1. SnPb3Se4 in Pm-3m, No. 221: PBEsol bulk modulus 55 GPa
2. In2Ga3As4Sb in R3m, No. 160: PET-OMAD-S (machine-learned potential) bulk modulus 54 GPa
3. Zn3Pb in Pm-3m, No. 221: RPBE bulk modulus 52 GPa
4. PbGe4C5 in R3m, No. 160: PET-OMat-S (machine-learned potential) bulk modulus 139 GPa